transition state in the aqueous cleavage of the Nb-O bond of NbO(OH)2-ONbO(OH)2 (a cluster model of Nb2O5) by acid hydrolysis with H3O⁺, 3 further explicit waters, etchant at 1 mol/L, hydrolysis; at this point: Nb-O breaks; ωB97M-V/SMD//B3LYP-D4; Wiberg bond order between the central Nb and the leaving O: 0.04; q_IAO(central Nb): 1.88 e; net atomic charge of the leaving O from IAO population analysis: -0.78 e
the first intermediate in the aqueous cleavage of the Nb-O bond of NbO(OH)2-ONbO(OH)2 (a cluster model of Nb2O5) by H3PO4, 3 further explicit waters, etchant at 1 mol/L, a path on which the metal first binds the new group; at this point: with the bond whole and a new group other than water on the metal; ωB97M-V/SMD//B3LYP-D4; Wiberg bond order between the central Nb and the leaving O: 0.82; q_IAO(central Nb): 1.82 e; net atomic charge of the leaving O from IAO population analysis: -0.80 e
second intermediate in the aqueous cleavage of the Nb-O bond of NbO(OH)2-ONbO(OH)2 (a cluster model of Nb2O5) by H2O2 (keeping its O-O bond), 3 further explicit waters, etchant at 1 mol/L, a path on which the metal first binds the new group; at this point: with the bond whole and a new group other than water on the metal; ωB97M-V/SMD//B3LYP-D4; Wiberg bond order between the central Nb and the leaving O: 0.51; q_IAO(central Nb): 1.87 e; net atomic charge of the leaving O from IAO population analysis: -0.81 e
TS1 (NbO(OH)2-ONbO(OH)2 + H3PO4, Nb–O cleavage, Nb2O5 cluster model, aq.), 3 further explicit waters, etchant at 1 mol/L, a path on which the metal first binds the new group; at this point: Nb-O forms; ωB97M-V/SMD//B3LYP-D4; Wiberg bond order between the central Nb and the leaving O: 0.86; q_IAO(central Nb): 1.91 e; net atomic charge of the leaving O from IAO population analysis: -0.81 e; WBI of the forming Nb–O bond: 0.11
INT2 for Nb–O cleavage by H3PO4 in the Nb2O5 cluster model NbO(OH)2-ONbO(OH)2 in aqueous solution, 3 further explicit waters, etchant at 1 mol/L, a path on which the metal first binds the new group; at this point: with the bond whole and a new group other than water on the metal; ωB97M-V/SMD//B3LYP-D4; Wiberg bond order between the central Nb and the leaving O: 0.73; q_IAO(central Nb): 1.81 e; net atomic charge of the leaving O from IAO population analysis: -0.78 e
first intermediate (IM1) of the aqueous NbO(OH)2-ONbO(OH)2 + HCl reaction (Nb–O cleavage, Nb2O5 cluster model), 3 further explicit waters, etchant at 1 mol/L, its parts already together, a path on which the metal first binds the new group; at this point: with the bond whole and a new group other than water on the metal; ωB97M-V/SMD//B3LYP-D4; Wiberg bond order between the central Nb and the leaving O: 1.06; q_IAO(central Nb): 1.69 e; net atomic charge of the leaving O from IAO population analysis: -0.77 e; Wiberg bond index (WBI) for the new Nb-Cl bond: 0.62